When ethanol adsorbed on a-HfO2 with a surface OH coverage of 6.7 per nm² (surface cell area 1.19 nm²) is calculated with r2SCAN+rVV10 (remark: one patch of a glass that a learned potential made), the minimum O(molecule)–Hf(surface) distance is 2.28 Å, the minimum H(molecule)–O(surface) distance is 1.73 Å, the maximum relative elongation of the molecule's O–H bonds on adsorption is 4 % and the Bader net charge of the adsorbate is 0.01 e.